Calculated properties

Formula, Space group, Functional, Cell volume per atom [Å3/atom]
CsLiMgS2, I-4m2, DFT-PBEsol, 24.1
Ca2Pd6Sb3, P-62m, PET-OMat-S (machine-learned potential), 21.4
Cu4Al4TeSe3S4, P1, DFT-PBEsol, 20.3
TiTaMoAl, P4mm, DFT (r2SCAN), 16.4
Ga8Te3Se5, Cm, rVV10, 27.9
LuPtSi, Fdd2, PET-MAD-S 1.6 (machine-learned potential), 18.9
Ti2Ir2SiGe, Pmn2_1, DFT-PBEsol, 14.6
BeHgZn2S4, R3m, hybrid DFT (HSE06), 19.8